DFT results

Crystal & Case & Functional & Remark & Zn 2p3/2 BE (vs. E$_{vac}$ of the adsorbate-free surface, one-point calibration to experiment) [eV] \\
\hline
bare a-InGaZnO$_{4}$ surface & surface Zn atom (bonded to 3 O, and to Cl of the adsorbate; 1.7 Å below the adsorbate-free surface's top heavy atom) beside intact adsorbed AlCl3, coverage 0.86 per nm² & PBEsol ΔSCF on r2SCAN+rVV10 geometries & its lab check passed, but had no case like this; one small patch, and a learned potential made the glass; its calibration, in a metal, may not carry over & 1027.52 \\
hydroxylated wurtzite ZnO(0001), with 5.6 bridging OH per nm² & surface Zn atom (bonded to 4 O, and to Cl of the adsorbate; 1.2 Å below the adsorbate-free surface's top heavy atom) beside reacted BCl3 (split into BCl (on O) and 2 × Cl (on Zn)), coverage 0.92 per nm² & HSE06 ΔSCF on r2SCAN+rVV10 geometries & its lab check passed, but had no case like this; the slab has an unscreened polarization field; the slab's own field lowers the top's lines by roughly 0.2 eV against the substrate's; its calibration, in a metal, may not carry over; other products may be lower & 1024.29 \\